Computed values

Calculations on a neutral cesium vacancy defect (site 2 of 2) in Cs2ZrBr3I3 (No. 160) (pure-element reservoirs, 36-atom supercell) with PBEsol (remark: doubtful) yield a formation energy of 4.2 eV.
Calculations on the PbSiGe2 (11-20) surface (No. 160) (thickness t = 6.2 Å) with PBEsol yield a γ_surf of 0.7 J/m2.
With MACE-MPA-0 (machine-learned potential), we obtain for ScInGeSiO7 (P1) an average volume per atom of 13 Å3/atom.
With PBE, we obtain for a neutral aluminum vacancy defect in BiFe2AlO6 (bismuth iron aluminum oxide) (No. 146) (supercell of 40 atoms) a total spin moment ms of the cell of 2.999 μB and a largest single-site spin moment (m_max) of 3.754 μB.